Calculated properties

Within PBEsol on r²SCAN geometries, Na diffusion by exchange with a vacancy in NbSi2 (P6_222) (substituting for Si, as a complex with a vacant Si site) (remark: the same calculation in r2SCAN missed its lab check) is found to have a diffusion activation energy at constant vacancy concentration of 0.77 eV.
Sn diffusion by exchange with a vacancy in Ni3Si (Pm-3m) (from substitutional Sn on the Ni sublattice plus an Ni vacancy, the most stable pair having Sn on an Si site) was studied in r2SCAN (remark: not checked against measurements; an upper bound; activation energies built on it missed their lab check), where its migration barrier in all three dimensions equals 1.44 eV and its highest transition-state energy among the impurity hops, referenced to the ground-state impurity–vacancy complex equals 0.75 eV.
Within RPBE//rev-vdW-DF2, the dissociation of adsorbed CH3CH into adsorbed CH3C and H on the Al/Ru-terminated RuAl(110) surface (remark: not checked against measurements) is found to have a ΔE_rxn (species adsorbed separately) of -0.88 eV.
Within DD-PBE0 on HSE06 geometries, Se on As's site next to a vacancy of Ga in zinc-blende GaAs (F-43m) (charge -1, spin 1/2, about Cs symmetry, nucleus: Ga with 4 As at 2.43 to 2.47 Å, 2.43 Å from the atom with the most spin, mean of 2 alike) (remark: probably depends on the cell's size; the isotropic part lacks core polarization) is found to have a gallium-69 contact hyperfine constant of -22.5 MHz and a b(⁶⁹Ga) (axial hf term, A∥ = a + 2b) of 1.87 MHz.
Sr on Hf's site next to Ta on Hf's site in monoclinic HfO2 (P21/c) (charge -2, spin 1/2, about C1 symmetry, nucleus: Sr with 7 O at 2.28 to 2.47 Å, part of the defect, 3.32 Å from the atom with the most spin) was studied in r²SCAN on HSE06 geometries, where its CQ(⁸⁷Sr) equals 42.7 MHz and its local spin population from Voronoi analysis equals 0.001 electrons.
Within r2SCAN, interstitial O in amorphous In-Ga-Zn oxide (In:Ga:Zn = 3:2:1) (at a site where it rests at charge 0 as a peroxide ion, with O bonded to Ga at 1.88 Å, In at 2.26 Å, and O bonded to In at 2.10 Å, In at 2.24 Å) (remark: a learned potential made the glass; not checked against measurements, and a related check on crystals missed; one site in one model) is found to have a (0/−2) CTL above the VBM of 0.55 eV.
Within r2SCAN, SiC (P6_3mc) (polytype 6H, shear plane (10-10), shear direction [-12-10], other σij = 0) is found to have a τ_true(γ = 21%) of 34.7 GPa, a τ_true(γ = 24.5%) of 37.1 GPa, a τ_true(γ = 28%) of 38.2 GPa, a τ_true(γ = 31.5%) of 38.2 GPa and a τ_true(γ = 35%) of 36.9 GPa.
Within r²SCAN+rVV10, the band of the antisymmetric C-H stretch of CH3 bonded to N (the 2nd highest in wavenumber of 3 such; 2 modes per cell) at the reacting site after the step Hf(NMe2)4 → Hf(NMe2)3* + NMe2* on Ru(0001)-(2×2)-O (hcp hollow, 1/4 ML) (1.0 nm² surface cell) (remark: the product may have lower forms) is found to have a mean length of the bonds involved in the stretch of 1.100 angstrom and a Cartesian IFC between the bonded atoms in the bond direction of 27.7 eV/Å².
Within r2SCAN, the Hf–O complex (Hf_Si–O_i) in β-Si3N4 (q = -2) (remark: such values missed their lab check) is found to have a N 1s core-electron binding energy shift ΔCEBE referenced to defect-free bulk (initial-state model, mean of 2 atoms at a distance of 3.1 Å from the defect centre) of -1.12 eV, an initial-state N 1s BE shift vs. pristine bulk (one atom, 3.2 Å from defect center) of -1.63 eV, an initial-state Si 2p BE shift vs. pristine bulk (one atom, 3.4 Å from defect center) of -0.53 eV, an initial-state N 1s BE shift vs. pristine bulk (one atom, 3.6 Å from defect center) of -1.03 eV, an initial-state N 1s BE shift vs. pristine bulk (one atom, 5.2 Å from defect center) of -2.81 eV and an initial-state Si 2p BE shift vs. pristine bulk (one atom, 6.0 Å from defect center) of -1.56 eV.
Interstitial Cr (Cr_i) in sinoite (Si2N2O) (lowest-energy structure on the migration pathway) was studied in PBEsol (remark: a rival form or path lies close; the supercell may bias an open shell's anisotropy; not checked against measurements), where its minimum principal component of the elastic dipole tensor, charge state +2, Fermi level at the valence band maximum (positive for expansion) equals -13.0 eV, its intermediate principal double-force moment of the defect (elastic dipole, positive = expansive), charge +2, Fermi level at the top of the valence band equals -7.6 eV and its most positive principal value of the elastic dipole tensor for charge state +2, Fermi level pinned at the VBM (positive for an expansive defect) equals -3.9 eV.
Within r²SCAN molecular dynamics, the recoil ejection of O from the surface of initially bare Al(100), then modified (added O: 0.8 per nm²) (kick along the outward normal to the O atom, which has 3 O-Al bonds to the surface and is outermost, 1.27 nm² cell at 0 K, one trajectory after a recoil of 9.129 eV) is found to have an out-of-plane kinetic energy of the oxygen atom at 61.21 fs of 1.06 eV.
The O atom (of those within 4 Å) whose 1s level changes most at an O vacancy holding one H (charge +1) in amorphous In-Zn oxide (In:Zn = 1:2) was studied in LAK ΔSCF on r²SCAN geometries (remark: not checked against measurements; a learned potential made the glass; without the cell's charged background, about 0.2 eV higher per unit of positive charge; some sites include a lasting rearrangement of the glass), where its O 1s BE shift vs. the defect-free film's O mean (average of 21 sites) equals 0.06 eV, its XPS binding-energy shift of O 1s from the oxygen average in the defect-free film (lowest value among 21 sites) equals -0.89 eV, its highest O 1s core-level shift among 21 sites, relative to the mean O 1s binding energy of the defect-free film equals 0.38 eV, its chemical shift of the O 1s binding energy with respect to its average in the defect-free film, averaged over the 4 O atoms bound to 2 In and 1 Zn equals -0.15 eV, its chemical shift of the O 1s binding energy with respect to its average in the defect-free film, averaged over the 7 O atoms bound to 2 In and 2 Zn equals 0.07 eV and its chemical shift of the O 1s binding energy with respect to its average in the defect-free film, averaged over the 5 O atoms bound to 1 In and 3 Zn equals 0.22 eV.
the sublimation 1/2 Ga2(C4H11OSi)2(CH2SiMe3)4(s) → GaC12H33OSi3(g) (C4H11OSi has SMILES C[Si](C)(C)C[O-], CH2SiMe3 has SMILES C[Si](C)(C)[CH2-]) (crystalline molecular solid, P-1 symmetry, primitive-cell Z = 2) was studied in PBE0-D4//rev-vdW-DF2 (remark: the same calculation in rev-vdW-DF2 missed its lab check on differences between like compounds), where its magnitude of the static lattice energy (vibrations neglected) equals 171.2 kJ mol⁻¹ and its subl. enthalpy (298 K) equals 166.1 kJ mol⁻¹.
Hf-site Sc (Sc_Hf) in HfZrO4 (Pc) (polar orthorhombic phase, Hf and Zr in alternate (001) planes, charge 0, spin 1/2, about C1 symmetry, nucleus: O with 2 Zr at 2.04 to 2.14 Å and 1 Hf at 2.15 Å, 2.77 Å from the atom with the most spin) was studied in r²SCAN on HSE06 geometries (remark: a lower, rearranged state exists), where its ¹⁷O quadrupolar coupling constant CQ equals 2.06 MHz and its local spin population from Voronoi analysis equals 0.026 electrons.
Within DD-PBE0 on HSE06 geometries, Zn on B's site in BN (F-43m) (charge 0, spin 1/2, about C3v symmetry, nucleus: Zn with 4 N at 1.80 to 1.86 Å, part of the defect, 1.86 Å from the atom with the most spin) is found to have a ⁶⁷Zn electric quadrupole coupling e²qQ/h of 57.3 MHz and a local spin population from Voronoi analysis of 0.093 electrons.
Within rev-vdW-DF2, the band of the bend of CH bonded to two C and Ir (the 6th highest in wavenumber of 6 such; 3 modes per cell) at the reacting site after the step RuCp2 → Ru(C5H5)* + C5H5* on Ir(111), with a quarter layer of O in fcc hollows (2×2) (1.0 nm² cell) (remark: such values missed their lab check in r2SCAN+rVV10; the product may have lower forms) is found to have an ω_harm (intensity-weighted mean) of 841 cm⁻¹.